{"formula": "cubic V(110) on rhombohedral LaSb5O12(10-14)", "xc": "r2SCAN+rVV10", "shortest film–substrate distance [angstrom]": 1.84}